DFT results

thermal ALD process for CoSi$_2$ with Co(CH$_2$CHCH$_2$)(CO)$_3$ as the first precursor and SiH$_3$N(CH$_3$)$_2$ as the second reactant on Si-terminated CoSi$_2$(111), doses: 10 Pa for 2 s then 100 Pa for 10 s, with 5 s purges; a mean-field microkinetic model on RPBE//rev-vdW-DF2 (worse than guessing on published processes) (remark: this model missed its lab check; growth from the precursor alone may be false; the model has no sink for the precursor's carbon, so any that stays limits growth; no growth of CoSi2; that may be false, as this functional puts deposition too far uphill); net growth per cycle (GPC) of Co at 100 °C: 0.00 atoms/nm²; net growth per cycle (GPC) of Si at 100 °C: 0.00 atoms/nm²; net growth per cycle (GPC) of Co at 200 °C: 0.00 atoms/nm²; net growth per cycle (GPC) of Si at 200 °C: 0.00 atoms/nm²; net growth per cycle (GPC) of Co at 300 °C: 0.00 atoms/nm²; net growth per cycle (GPC) of Si at 300 °C: 0.00 atoms/nm²
thermal-mode ALD of CoSi, step 1 Co(CO)$_3$(NO), step 2 SiH$_2$Cl$_2$, on the CoSi(100) growth surface with both Co and Si in the terminating layer, doses: 10 Pa for 2 s then 100 Pa for 10 s, with 5 s purges; a mean-field microkinetic model on rev-vdW-DF2 (worse than guessing on published processes) (remark: this model missed its lab check; growth from the precursor alone may be false; the model has no sink for the precursor's carbon, so any that stays limits growth; some by-products' volatility is assumed; saturation is unsure, as dense layers rebuild the surface; self-limited growth, off the film's composition, with solid SiO2 favoured; the amount may depend on the film's assumed reach; the precursor alone deposits more if its residues can form a compound; may be a numerical spike); net growth per cycle (GPC) of Co at 200 °C: 11 atoms/nm²; net growth per cycle (GPC) of Si at 200 °C: 23 atoms/nm²